With r2SCAN+rVV10, we obtain for Ba2AuZnN [P21/m] a formation energy of -0.6 eV per atom.
With r2SCAN+rVV10, we obtain for Cs2LaCeS4 [P-3m1, no. 164] a formation energy of -2.2 eV per atom.
With r2SCAN, we obtain for Rh4Zn2GaSn [P4/mmm, no. 123] a formation energy of -0.6 eV per atom.
Calculations on Ag3AuIn [Pnma, no. 62] with r2SCAN yield a formation energy of -0.1 eV per atom.